Calculated properties

Compound	Symmetry	System	Method	Remark	Result
indium niobate (InNbO4)	P21212, orthorhombic	-	r2SCAN+rVV10	-	energy relative to the ordered P2/c structure 86.38 meV per atom
ordered Sn0.125Si0.875	I-42m, tetragonal	on the lattice of GeSi7	LDA	-	softest optical mode frequency at q = 0 (negative if unstable) 95.92 cm-1
AgScInAl	Pmmm, orthorhombic	-	SCAN+rVV10	-	D(E) averaged from about 0.2 eV below to about 0.2 eV above EF 0.479 states/eV per atom; average Fermi velocity 6.671 10⁵ m/s
MnSn6	Cmcm, orthorhombic	-	PBEsol	-	net spin moment 0.44 μB/atom
BiSb5Te9	P3m1, trigonal	-	BEEF-vdW	doubtful: the gap is so narrow that the bands may be inverted	orientationally averaged effective hole mass (harmonic average) 0.169 m₀
ZrSeTe	P1, triclinic	-	rev-vdW-DF2	-	volume per atom 27.7 Å³/atom
La2Cu6In	P-3m1	-	PET-MAD-S 1.6 (machine-learned potential)	-	elastic stiffness c44 33.12 GPa; Hill-averaged Poisson ratio 0.393; polycrystalline longitudinal elastic wave velocity vl 3.527 km/s; polycrystalline transverse sound velocity 1.482 km/s; elastic-constant Debye temperature TD 190.2 K
LaSeH	P-6m2, hexagonal	-	WC	-	bulk elastic modulus 80 GPa
InGa3Al4N8	P3m1	+2.25% uniaxial strain along [0001]	HSE06	-	volume per atom 11.5 Å³/atom
NaSnF2Br	P21/m, monoclinic	-	HSE06	-	average distance from the Br site to its 9 nearest neighbors 3.265 Å
Cd5ZnS5Se	Cm, monoclinic	-	PBEsol	-	volume per atom 24.3 Å³/atom
TaW7	P4/mmm	-	LDA (VWN)	-	D(E) averaged from about 0.2 eV below to about 0.2 eV above EF 0.371 states/eV per atom
Cd6S5Se	R3m, rhombohedral	-	PET-OMAD-S (machine-learned potential)	-	softest optical mode frequency at q = 0 (negative if unstable) 22.57 cm-1
Fe2Ir5Si	Pbam	-	r2SCAN	not the ground state	density ρ 16.83 g/cm3; nearest-neighbor distance averaged over all atoms 2.499 Å; lattice parameter a 5.263 Å; unit-cell edge length b 10.23 Å; unit-cell parameter c 4.034 Å; mean radius of the first coordination shell around the iridium site 2.720 Å
pyrochlore Lu2Ru2O7	-	-	PBEsol	doubtful	volume per atom 11.3 Å³/atom
Ni5PbGe	P4/mmm, tetragonal	-	HSE06	-	E_form -0.05 eV atom⁻¹
TiMo2Al2	P4/mbm, tetragonal	-3.6% biaxial strain in the (110) plane	PET-OMat-S (machine-learned potential)	-	E_strain 46.21 meV per atom; average in-plane stress (tensile positive) -13.74 GPa
AgIn4I5	R-3m	-	LAK	-	electron effective mass 0.43 m₀
LaNiO6Cl	P312	-	r2SCAN	not the ground state; doubtful	electron effective mass 1.86 m₀
C16H8Br8GaS4Se8	C2/c, monoclinic	-1% uniaxial strain along [001]	HISS	-	computed energy gap 0.00 eV
TaW2	P63/mmc	-	HSE06	-	computed energy gap 0.00 eV
Sn3HfSSe7	Cm, monoclinic	-	mBEEF	-	computed energy gap 0.32 eV
Li2US3	C2/m, monoclinic	-	r2SCAN	-	net spin moment 0.33 μB/atom
Rb2PdH6	Fm-3m	-0.5% biaxial strain in the (001) plane	vdW-DF-C09	doubtful	electron effective mass 0.84 m₀
Sr5N2Se2	C2/m, monoclinic	at 4 GPa	N12-SX	-	computed direct gap Eg,dir 1.898 eV
MnPd2In	Fm-3m, cubic	+3% biaxial strain in the (001) plane, other dimensions held	LDA	-	net spin moment 1.04 μB/atom
NbAl8	I4/mmm	-	optB88-vdW	-	computed energy gap 0.00 eV
Ga3Al3Sb2PAs3	Cm, monoclinic	-3% uniaxial strain along [100]	r2SCAN	-	volume per atom 23.9 Å³/atom
Pd3Co3Pt2Ni2	P4mm, tetragonal	-	MACE-MPA-0 (machine-learned potential)	-	softest optical mode frequency at q = 0 (negative if unstable) 51.86 cm-1
ordered Sc0.5Ga0.5Y3N4	P3m1, trigonal	-	HSE06	doubtful	electron effective mass 0.51 m₀
Yb3Ag2HgGe3	Ima2, orthorhombic	-	HSE06	doubtful: it includes the strain energy of another functional's geometry	E_form -0.43 eV atom⁻¹
ordered Cd0.2Hg0.4Zn0.4Se	R3m, rhombohedral	R3m order with 25% unlike pairs	r2SCAN	-	E − E(R3m order, 0% unlike pairs) -1.113 meV per atom